DFT results

compound & symmetry & theory & result \\
\hline
monoclinic HfI₂Br₂ & No. 13 & r²SCAN+rVV10 & calculated band-gap energy 2.6 eV \\
tetragonal Cs₄I₃Cl & No. 123 & a learned potential, Reuss's bound at 300 K, on a structure that the potential relaxed and DFT didn't & bulk modulus in the Reuss approximation at 300 K computed with a machine-learned force field 13.2 GPa \\